Calculated properties

| Crystal | Symmetry | Functional | Result |
|---|---|---|---|
| HfMn4As2 | P42/mnm | MACE-MPA-0 (machine-learned potential) | elastic constant C44 85.01 GPa; Poisson's ratio (Hill average) 0.293; longitudinal speed of sound in a polycrystal 4.690 km/s; transverse speed of sound in a polycrystal 2.539 km/s; elastic Debye temperature 353.8 K |
| FeCo4Pt | P6/mmm | EAM (force field) | elastic constant C44 32.41 GPa; Poisson's ratio (Hill average) 0.363; longitudinal speed of sound in a polycrystal 5.009 km/s; transverse speed of sound in a polycrystal 2.320 km/s; elastic Debye temperature 344.2 K |
| HfTi4C5 | I4/mmm | PET-MAD-S 1.6 (machine-learned potential) | elastic constant C44 162.4 GPa; Poisson's ratio (Hill average) 0.199; longitudinal speed of sound in a polycrystal 8.372 km/s; transverse speed of sound in a polycrystal 5.130 km/s; elastic Debye temperature 764.4 K |
| LaCu6Si2 | P4/mmm | PET-OMAD-S (machine-learned potential) | elastic constant C44 73.54 GPa; Poisson's ratio (Hill average) 0.311 |